First-principles data

With HSE06, we obtain for the (100) surface of HgTl4S2 in P-1 (3.9 Å film) a γ_surf of 0.1 J/m2.
With vdW-DF2, we obtain for Pt_Ir in Rb3IrO4 in I4/mmm (1-in-4 replacement) (remark: doubtful: the cells may be in different spin or electronic states, so their differences needn't come from the stated change) a net spin magnetic moment per cell of 3 μ_B.